DFT results

| compound | symmetry | case | method | remark | net spin within the atom's Voronoi cell [electrons] |
|---|---|---|---|---|---|
| diamond cubic Si | Fd-3m | Se-vacancy complex (Va_Si–Se_Si), charge 0, spin 1, about C3v symmetry, nucleus: Si with 4 Si at 2.36 Å, 3.96 Å from the atom with the most spin, mean of 3 alike | DD-PBE0 on HSE06 geometries | the ground state is unsure | 0.025 |